[r2SCAN] Ba₂RhNi (space group R3m, #160): net spin moment = 0.16 μB per atom
[PBEsol] FeCuAl (space group P4/nmm), (100) surface, 7.3 Å film: net spin moment = 0.78 μB per atom
[PBEsol] YZrAs, (100)-oriented film, slab thickness of about 8 Å, indexed in the ordered cell, Y atoms nearest the surface replaced with Dy: net spin moment = 0.92 μB per atom
[r2SCAN+D3(BJ)-ATM] Cs2TlRuF6 (space group Fm-3m), (110) surface, 6.5 Å film: net spin moment = 0.10 μB per atom
[vdW-DF2] AcCuF6 (space group R-3m), (11-20) surface, 7.1 Å film: net spin moment = 0.25 μB per atom
[rMS-RPBEl] Tb2O3 (space group P-3m1): net spin moment = 2.40 μB per atom
[BLYP] SrFeO₆I (112̄0) surface (space group P312, #149), 7.8 Å slab (remark: not the ground state): net spin moment = 0.41 μB per atom
[r2SCAN] Ti₂FeIr (1 1 0) surface (space group P4/mmm, #123), 8.4 Å slab (remark: doubtful): net spin moment = 0.12 μB per atom
[mBEEF] Sc2FePt (space group P4/mmm), (110) surface, 11.2 Å film: net spin moment = 0.42 μB per atom
[HSEsol] gamma′-trinickel aluminide (3 1 1) surface (space group Pm3̄m, #221), 6.4 Å slab: net spin moment = 0.41 μB per atom
[PBEsol] LaPdMnGe₂ (1 0 0) surface (space group I4̄m2, #119), 4.2 Å slab: net spin moment = 0.64 μB per atom
[HSE06] IrRhCoAl₃ (1 1 0) surface (space group P4mm, #99), 4.2 Å slab: net spin moment = 0.25 μB per atom
[PBEsol] Fe7Co (space group P4/mmm): net spin moment = 2.23 μB per atom
[SCAN+rVV10] Na₅RuO₄ (space group C2/m, #12): net spin moment = 0.30 μB per atom
[HISS] AgCuF₆ (101̄0) surface (space group R3̄, #148), 4.5 Å slab: net spin moment = 0.00 μB per atom
[PBEsol] IrPt3Ni3 (space group R-3), (0001) surface, 8.6 Å film: net spin moment = 0.32 μB per atom
[r2SCAN] TiTaO₄, (010)-oriented film, slab thickness of about 11 Å, indexed in the ordered cell, O atoms nearest the surface replaced with Se: net spin moment = 0.17 μB per atom
[optB88-vdW] nickel metasilicate (0 0 1) surface (space group C2/c, #15), 9.7 Å slab: net spin moment = 0.40 μB per atom
[r2SCAN] Fe₄Pt₃Cu₂ (space group C2/m, #12): net spin moment = 1.46 μB per atom
[HISS] chromium aluminum carbide (112̄0) surface (space group R3m, #160), 7.0 Å slab: net spin moment = 1.12 μB per atom
[HSE06] Li₁₄Cu₂O₉ (space group P3̄, #147): net spin moment = 0.08 μB per atom
[optB88-vdW] Fe₃Co₂Pd (1 1 0) surface (space group P4/mmm, #123), 7.7 Å slab: net spin moment = 2.06 μB per atom
[r2SCAN] Fe₄Pd₅ (1 1 0) surface (space group I4/mmm, #139), 11.3 Å slab: net spin moment = 1.64 μB per atom
[HSE06] FeNiZn₂ (1 1 0) surface (space group P4/mmm, #123), 3.7 Å slab: net spin moment = 0.69 μB per atom
[LDA] Zn3NiO4 (space group Cmmm) (remark: not the ground state): net spin moment = 0.25 μB per atom
[PBEsol] BaWFeP2 (space group I-4m2), (100) surface, 3.8 Å film: net spin moment = 0.41 μB per atom
[r2SCAN] KCrSeTe (space group R3m), (11-20) surface, 7.9 Å film: net spin moment = 0.75 μB per atom
[r2SCAN] Rh₄Ni₃Ge (1 0 0) surface (space group I4/mmm, #139), 7.6 Å slab: net spin moment = 0.65 μB per atom
[PBEsol+SOC] UFeAs2 (space group P4/nmm) (remark: doubtful): net spin moment = 0.02 μB per atom
[SOGGA] barium vanadium sulfide, (110)-oriented film, thickness ≈ 11 Å, Se substituted for the outermost S: net spin moment = 0.09 μB per atom
[HISS] YFeF₆ (1 0 0) surface (space group C2/m, #12), 10.5 Å slab: net spin moment = 0.62 μB per atom
[r2SCAN+rVV10] MnFe3Co2 (space group Cmmm): net spin moment = 2.47 μB per atom